First-principles data

cubic Co<sub>10</sub>SnB<sub>3</sub> (Fm-3m)
functional: r2SCAN
g(E<sub>F</sub>): 0.95 per eV per atom

monoclinic ZnIn<sub>5</sub>Ga (C2/c)
functional: r2SCAN
g(E<sub>F</sub>): 0.40 per eV per atom